First-principles data

Crystal & Symmetry & System & Theory & Remark & Result \\
\hline
cubic ordered Ga$_{0.25}$Al$_{0.75}$P & P$\bar{4}$3m & Na$_\text{Al}$, alloy with ordered site occupancies & HSE06 & - & highest stable charge state 1 e; lower end of the stable charge-state range -2 e \\
zinc-blende ZnS & F-43m & N on S's site & DD-RSH-CAM & a lower state may be missing; a further charge may be stable; this method missed its lab check & highest stable charge state 2 e; lower end of the stable charge-state range -1 e \\
tetragonal ordered Mg$_{0.5}$Zn$_{0.5}$Se & P$\bar{4}$m2 & Y$_\text{Zn}$, alloy with ordered site occupancies & DD-RSH-CAM & the carriers may be the host's own; a further charge may be stable; this method missed its lab check & highest stable charge state 1 e \\
monoclinic As$_2$Se$_3$ & C2/m & Be$_\text{As}$, Wyckoff position 4i, 6-fold coordinated by Se, average bond length 2.68 Å & r2SCAN+rVV10 with HSE06 band edges & a charge may not be stable; a further charge may be stable; this method missed its lab check & highest stable charge state 1 e; lower end of the stable charge-state range -1 e \\
tetragonal ordered AlSb$_{0.5}$As$_{0.5}$ & P$\bar{4}$m2 & Ag$_\text{i}$, alloy with ordered site occupancies & HSE06 & a lower state may be missing; this method missed its lab check & highest stable charge state 1 e; lower end of the stable charge-state range 0.00 e \\
3R-MoS$_2$ & R3m & K$_\text{i}$ & HSE06 & a lower state may be missing; this method missed its lab check & highest stable charge state 1 e; lower end of the stable charge-state range 0.00 e \\
cubic La$_2$O$_3$ & - & W$_\text{i}$ & r2SCAN with HSE06 band edges & a lower state may be missing; a further charge may be stable & highest stable charge state 6 e; lower end of the stable charge-state range 0.00 e \\
rhombohedral LaAlO$_3$ & R$\bar{3}$c & Sr$_\text{La}$ & r2SCAN with HSE06 band edges & a further charge may be stable; this method missed its lab check & highest stable charge state 0.00 e; lower end of the stable charge-state range -1 e \\
ordered Hf$_{0.5}$Zr$_{0.5}$O$_2$ & P$\bar{1}$ & Si$_\text{Zr}$, alloy with ordered site occupancies & HSE06 & the carriers may be the host's own; a charge may not be stable; a further charge may be stable & highest stable charge state 2 e \\
rhombohedral YOF & R$\bar{3}$m & Ca$_\text{Y}$ & DD-RSH-CAM & the carriers may be the host's own; a charge may not be stable; a further charge may be stable; this method missed its lab check & highest stable charge state 2 e \\
Ge4Se3S & P-1 & N on S's site, an ordered alloy & HSE06 & a lower state may be missing; a further charge may be stable; not checked against measurements & highest stable charge state 0.00 e; lower end of the stable charge-state range -1 e \\
tetragonal ordered In$_{0.5}$Al$_{0.5}$P & P$\bar{4}$m2 & Ge$_\text{In}$ & r2SCAN with HSE06 band edges & a further charge may be stable; this method missed its lab check & highest stable charge state 1 e; lower end of the stable charge-state range 0.00 e \\
α-NbO2 & I41/a & interstitial Ag & r2SCAN with HSE06 band edges & a further charge may be stable; a lower state may be missing & highest stable charge state 1 e; lower end of the stable charge-state range 0.00 e \\
zinc-blende CdTe & - & B$_\text{i}$ & HSE06 & a lower state may be missing; this method missed its lab check & highest stable charge state 3 e; lower end of the stable charge-state range 0.00 e \\
Ga7AlAs8 & F-43m & interstitial H, an ordered alloy & DD-RSH-CAM & a lower state may be missing; this method missed its lab check & highest stable charge state 1 e; lower end of the stable charge-state range -1 e \\
cubic perovskite SrTiO$_3$ & - & Cd$_\text{Ti}$ & HSE06 & a further charge may be stable & highest stable charge state 1 e; lower end of the stable charge-state range -2 e \\